Formula; Space group; Case; Method; Remark; Result
CO2; No. 60; at 4 GPa; optB88-vdW; -; calculated minimum direct band gap 6.752 eV
Nb15Cr; No. 65; -; MACE-MPA-0 (machine-learned potential); -; atomic volume 18 Å^3/atom
Zn2Pb3SnS6; No. 156; -; PET-MAD-S 1.6 (machine-learned potential); doubtful: it relaxed to a cell whose proportions differ from the given one's by over 8%; atomic volume 25 Å^3/atom
Fe5PtPdNi3; No. 38; -; HSE06; -; calculated band-gap energy 0.0 eV